Computed values

1. cubic ordered BeSe<sub>0.75</sub>S<sub>0.25</sub> in P-43m: GGA-PBEsol (remark: doubtful: it includes the strain energy of another functional's geometry) BeSe–BeS mixing energy (F-43m endmembers as reference) 10.55 meV/atom
2. tetragonal ordered BeSe<sub>0.5</sub>S<sub>0.5</sub> in P-4m2: PW91 (remark: doubtful: it includes the strain energy of another functional's geometry) BeSe–BeS mixing energy (F-43m endmembers as reference) 15.79 meV/atom